{"formula": "wurtzite gallium nitride", "sg": "P63mc", "case": "substitutional Mn on the Ga site next to substitutional As on the N site (MnGa–AsN), charge 0, spin 2, about C3v symmetry, nucleus: Ga with 4 N at 1.92 to 1.96 Å, 3.26 Å from the atom with the most spin, mean of 6 alike", "xc": "PBEsol on HSE06 geometries", "remark": "the isotropic part lacks core polarization", "Fermi contact term for ⁶⁹Ga [MHz]": 23.1, "⁶⁹Ga anisotropic hyperfine parameter b (A∥ = a + 2b) [MHz]": 1.15}
{"formula": "zinc-blende gallium arsenide", "sg": "F-43m", "case": "missing As atom next to substitutional Zn on the Ga site (VAs–ZnGa), charge -1, spin 1/2, about Cs symmetry, nucleus: Ga with 4 As at 2.45 to 2.46 Å, 4.15 Å from the atom with the most spin", "xc": "r2SCAN on HSE06 geometries", "remark": "this charge is never the stable one; the isotropic part lacks core polarization; in a test radical the isotropic part was over 25% off the all-electron value", "Fermi contact term for ⁶⁹Ga [MHz]": 123, "⁶⁹Ga anisotropic hyperfine parameter b (A∥ = a + 2b) [MHz]": 5.86}
{"formula": "beta-gallium oxide", "sg": "C2/m", "case": "substitutional Li on the Ga site (LiGa), charge 0, spin 1, on the Ga site with 4 O at a mean 1.84 Å, about C1 symmetry, nucleus: Ga with 6 O at 1.93 to 2.06 Å, 2.02 Å from the atom with the most spin, mean of 2 alike", "xc": "DD-PBE0 on HSE06 geometries", "remark": "the isotropic part lacks core polarization", "Fermi contact term for ⁶⁹Ga [MHz]": -32.2, "⁶⁹Ga anisotropic hyperfine parameter b (A∥ = a + 2b) [MHz]": -0.41}
{"formula": "zinc-blende gallium phosphide", "case": "missing Ga atom next to substitutional Te on the P site (VGa–TeP), charge +1, spin 3/2, about C3v symmetry, nucleus: Ga with 4 P at 2.35 to 2.37 Å, 2.36 Å from the atom with the most spin, mean of 3 alike", "xc": "r2SCAN on HSE06 geometries", "remark": "the ground state is unsure; the isotropic part lacks core polarization; in a test radical the isotropic part was over 25% off the all-electron value", "Fermi contact term for ⁶⁹Ga [MHz]": -12.3, "⁶⁹Ga anisotropic hyperfine parameter b (A∥ = a + 2b) [MHz]": 1.41}